First-principles data

Task: estimate the DFT-PBEsol result for YMgPd2 [No. 225].
Answer: resistivity at 300 K of a square wire 8 nm wide 22.1 μΩ cm

Task: estimate the r2SCAN+rVV10 result for monoclinic KClO3 [P21/m].
Answer: formation energy -0.87 eV per atom
Experiment gives it a formation enthalpy of -391.4 kJ/mol, or -0.8113 eV/atom (298 K).

Q: What does r2SCAN+rVV10 give for BaH(BH4) [No. 216]?
A: The bulk modulus is 31 GPa.

Task: estimate the DFT-r2SCAN result for Cs2Ba2SnTe [P21/m].
Answer: formation energy -0.95 eV per atom

Task: estimate the DFT-PBEsol result for CsSc3Bi2Te2 [No. 156].
Answer: phonon-limited resistivity at 300 K 54.9 μΩ cm

Q: What does DFT-r2SCAN give for Li2(N3)Cl [No. 12] (remark: without LO-TO splitting)?
A: The highest zone-center phonon is 2211 cm⁻¹.

Q: What does DFT-r2SCAN give for SrAuSn3 [I4mm]?
A: The width of the hyperbolic range of photon energy is 0.00 eV, the chroma C* is 3, the lightness L* is 80, the redness a* is -1, the yellowness b* is -3 and the least plasma energy over polarisations is 2.26 eV.

Q: What does DFT-r2SCAN give for ordered Sn0.5Si0.5O2 [No. 88]?
A: The electron effective mass is 0.32 electron masses.

Q: What does DFT-HSE06 give for TlY2GaS4 [R-3m]?
A: The magnetic moment is 0.00 μB per atom.

Q: What does r2SCAN+rVV10 give for InC2N3 [Ama2] (remark: without LO-TO splitting)?
A: The highest zone-center phonon is 2311 cm⁻¹.

Task: estimate the optB86b-vdW result for thallium chloride [No. 221].
Answer: density 7.18 g/cm³ and energy above competing phases -195 meV/atom
Experiment gives it a density of 7 g/cm³ (cubic, 293 K).

Task: estimate the DD-r2SCANH with spin-orbit coupling result for CaMgMo2O8 [No. 164].
Answer: excess of the least direct gap over the band gap by DD-r2SCANH 0.13 eV

Task: estimate the r2SCAN, for the best-conducting or the mean polarisation result for Li7Ge2 [No. 65].
Answer: photon energy at which transitions between bands give an ε2 of 1 for the best-conducting or the mean polarisation 0.51 eV

Task: estimate the HSE06, on the structure from r2SCAN result for KPt(CN)3 [No. 5].
Answer: electronic permittivity in HSE06 2.68

Task: estimate the r2SCAN+rVV10 result for thallium(I) selenide [No. 97].
Answer: magnetic moment 0.00 μB per atom

Task: estimate the optB86b-vdW result for Pb2HgBr6 [P-31m].
Answer: magnetic moment 0.00 μB per atom

Q: What does DFT-r2SCAN give for Sr4Sb4I3 [No. 139]?
A: The share of sunlight that a flat surface absorbs is 46 %, the plasmonic quality −ε1/ε2 at 633 nm is 0.13, the reflectance at 633 nm is 55 % and the transmittance of daylight through a film 10 nm thick is 74 %.

Task: estimate the DFT-PBEsol result for Hf2AuC [P63/mmc].
Answer: formation energy -0.73 eV per atom

Q: What does r2SCAN+rVV10 give for Ba3Ta2S8 [P2/m]?
A: The magnetic moment is 0.00 μB per atom.

Task: estimate the r2SCAN, for the best-conducting or the mean polarisation result for C14 Laves phase ScRe2.
Answer: energy of the lowest plasmon for the best-conducting or the mean polarisation 21.25 eV

Q: What does r2SCAN+rVV10 give for Li2IBr [Pna21]?
A: The hydrostatic piezoelectric coefficient is 0.1 pC/N, the least principal strain coefficient in a field along the polar axis is -9.0 pC/N, the largest piezoelectric shear coefficient is 23.9 pC/N and the largest coupling of a shear thickness vibration is 9.0 %.

Q: What does the learned potential PET-MAD, at its own relaxed structure and not DFT's give for Th3Si3B2H [No. 189]?
A: The volume in a learned potential, at its own relaxed structure is 17.35 Å³ per atom, the formation energy in a learned potential, at its own relaxed structures is -0.611 eV per atom and the energy above rivals in a learned potential, at its own relaxed structures is 104 meV per atom.

Task: estimate the DFT-HSE06 result for ZnGa2GeO6 [No. 146].
Answer: calculated band gap 4.27 eV

Q: What does DFT-r2SCAN give for AgMgCl3 [No. 63]?
A: The formation energy is -1.52 eV per atom.